Computed values

formula	case	method	remark	electronic reaction energy [eV]	reaction free energy with each gas at 1 bar (200 °C) [eV]	reaction free energy with each gas at 1 bar (300 °C) [eV]	reaction free energy with each gas at 1 bar (400 °C) [eV]
reaction Ir(hfac)(CO)2(g) + 4 H2O(g) → Ir(s) + CF3CHO(g) + 2 CO2(g) + 3 CO(g) + 5/2 H2(g) + 3 HF(g)	hfac: hexafluoroacetylacetonate	RPBE//rev-vdW-DF2	this method missed its lab check, putting depositions too far uphill	1.93	-3.33	-4.26	-5.19
reaction Ni(CH2CHCH2)Cp(g) → Ni(s) + CpH(g) + 1/2 CH2CHCHCH2(g) + 1/2 C2H2(g)	-	rev-vdW-DF2	this method missed its lab check, putting depositions too far uphill	0.83	0.00	-0.17	-0.32
reaction 1/2 [ScI3]2(g) + 5/2 SiH3CH3(g) → ScSi(s) + 3/2 SiI2(g) + 5/2 H2(g) + 5/2 CH4(g)	-	optB88-vdW//rev-vdW-DF2	this method missed its lab check, putting depositions too far uphill	2.55	0.57	0.17	-0.23
reaction 2 WOF4(g) + B2H6(g) → W(s) + WO2F2(g) + 2 BF3(g) + 3 H2(g)	-	optB88-vdW//rev-vdW-DF2	this method missed its lab check, putting depositions too far uphill	-2.66	-4.70	-5.07	-5.43
reaction Co(iPr-amd)2(g) + 4 SiH2I2(g) → CoSi2(s) + 2 SiI4(g) + 4 CH3CCH(g) + 2 CH3CN(g) + 10 H2(g) + N2(g)	iPr-amd: N,N'-diisopropylacetamidinate	rev-vdW-DF2	this method missed its lab check, putting depositions too far uphill	10.79	-0.53	-2.46	-4.41
reaction Ru(hfac)2(CO)2(g) + SiH(CH3)3(g) → Ru(s) + SiH3OC(CF3)(CHC(CF3)(O))(g) + Hhfac(g) + 3/2 C2H4(g) + 2 CO(g)	Hhfac: hexafluoroacetylacetone (enol), hfac: hexafluoroacetylacetonate	r²SCAN+rVV10//rev-vdW-DF2	this method missed its lab check, putting depositions too far uphill	5.18	2.07	1.49	0.92
reaction of gaseous Ni(PF3)4 with 2 SiH3N(CH3)2(g) to give solid NiSi2, 2 HN(CH3)2(g), 4 PF3(g) and 2 H2(g)	-	RPBE//rev-vdW-DF2	this method missed its lab check, putting depositions too far uphill	0.62	-2.90	-3.58	-4.26
reaction 2 Ni(dmap)2(g) + 13 Al(CH3)2Cl(g) → Ni2Al3(s) + 7/2 Al(dmap)(CH3)2(g) + 1/2 Al(dmap)Cl2(g) + 6 Al(CH3)Cl2(g) + 13/2 C2H2(g) + 13 H2(g)	dmap: 1-dimethylamino-2-propoxide	RPBE//rev-vdW-DF2	this method missed its lab check, putting depositions too far uphill	10.93	1.32	-0.18	-1.72
reaction Cu(hfac)(cod)(g) + AlH3(N(CH3)3)(g) → Cu(s) + AlH2(hfac)(g) + cod(g) + N(CH3)3(g) + 1/2 H2(g)	cod: 1,5-cyclooctadiene, hfac: hexafluoroacetylacetonate	optB88-vdW//rev-vdW-DF2	this method missed its lab check, putting depositions too far uphill	-0.90	-2.06	-2.28	-2.51
the reaction MoO2(acac)2(g) + 3 HCOOH(g) → Mo(s) + 2 CH2CCHC(CH2)OH(g) + 3 CO2(g) + 4 H2O(g)	acac: acetylacetonate	optB88-vdW//rev-vdW-DF2	this method missed its lab check, putting depositions too far uphill	5.59	1.72	0.97	0.22
the reaction ZrBr4(g) + 2 SiCl4(g) + 6 H2(g) → ZrSi2(s) + 4 HBr(g) + 8 HCl(g)	-	rev-vdW-DF2	this method missed its lab check, putting depositions too far uphill	9.41	7.12	6.65	6.19
reaction Mo((CH3)3CN)2(N(CH3)2)2(g) + 2/3 Si3H8(g) → MoSi2(s) + 2 (CH3)3CNH2(g) + 2 CH3NCH2(g) + 5/3 H2(g)	-	r²SCAN+rVV10//rev-vdW-DF2	this method missed its lab check, putting depositions too far uphill	-1.12	-3.59	-4.09	-4.58